compound & space group & system & theory & solution energy of O on the N site [eV] & ΔH$_{sol}$(O on N site) at saturation [eV] & misfit volume of substitutional oxygen on the nitrogen sublattice [Å3] \\
\hline
hafnium nitride (Hf$_7$N$_8$) & P-1 & isolated O impurity & r²SCAN & -3.67 & 1.04 & 0.0 \\
rock-salt ThN & - & isolated O impurity & r²SCAN & -5.91 & 0.38 & -2.2 \\
scandium zirconium nitride (ScZr$_2$N) & R3m & isolated O impurity & r²SCAN & -7.18 & -0.27 & -2.1 \\
yttrium tungsten nitride (Y$_2$WN$_2$) & P4/nmm & isolated O impurity & r²SCAN & -6.85 & 0.09 & -2.1 \\
scandium tantalum nitride (Sc$_4$TaN$_4$) & P3m1 & isolated O impurity & r²SCAN & -6.87 & 0.13 & -1.0 \\